First-principles data

formula, space group, system, functional, result
Ag2CdGeTeSe3, Cm, "N on Se's site, site 2a at 0.85 0 0.71, in the growth that favours it most", r2SCAN+rVV10 with HSE06 band edges, formation energy for EF in the middle of the band gap 2.86 eV
Pd2OCl2(001) slab, "I41/amd, #141", "terminated by a half layer of Pd over Cl, from the bulk band edges", r2SCAN meta-GGA, ionisation energy 7.11 eV
Ge2SbS3(001) slab, "P21/m, #11", terminated by S over Sb, r2SCAN+rVV10, vacuum work function 4.75 eV
Ni2In-type Cu2In(21-30) slab, -, terminated by a half layer of Cu over CuIn, r2SCAN meta-GGA, vacuum work function 4.30 eV